DFT results

When a (1 1 0)-oriented surface of NbP (space group I4_1md) (8.3 Å film) is calculated with rev-vdW-DF2, the work function is 4.17 eV.

When a Sb_{S} center (site 1 of 2) in Pt3S2Se4 (space group P3m1) (1 in 8) is calculated with SevenNet-l3i5 (machine-learned potential) (remark: doubtful: it includes the strain energy of another functional's geometry), the substitution energy is 0.26 eV.

We ran DFT (PBEsol) on AlIn3C2O2 (space group P3m1) and found that its calculated band gap is 0.00 eV.

When an In_{Si} center (site 3 of 4) in IrPt2PdSi4 (space group Pm) (1 in 16) is calculated with DFT-LDA, the density of states within about 0.4 eV of the Fermi level is 0.221 states/eV per atom.